monoclinic HfO2 (P21/c), S on O's site next to interstitial Cu, charge 0, spin 1/2, on the O site with 3 Hf at a mean 2.08 Å, about C1 symmetry, nucleus: Hf with 7 O at 2.08 to 2.28 Å and 1 Cu at 2.65 Å, 2.65 Å from the atom with the most spin by DD-PBE0 on HSE06 geometries (remark: this charge is never the stable one) => net spin on the atom (in its Voronoi cell) 0.166 electrons